crystal & space group & functional & B$_0$ [GPa] \\
\hline
Na2ZnU2(C2O4)6·4H2O & P-1 & r2SCAN+U & 43 \\
Ag7Zn3Ga2 & Fmmm & DFT (r2SCAN) & 98 \\
La2Pt6Al & P-3m1 & DFT (r2SCAN) & 152 \\
Sr$_2$NiPdGa$_4$ & Amm2 & DFT (r2SCAN) & 61 \\
BaSr$_2$MnO$_5$ & I4/mcm & r2SCAN+U & 90 \\
Al$_2$CTe & I$\bar{4}$2d & DFT (r2SCAN) & 96 \\
NbVNi6 & Pmm2 & DFT (r2SCAN) & 234 \\
Mg$_4$Pt$_7$Si$_6$ & Im$\bar{3}$m & DFT (r2SCAN) & 161 \\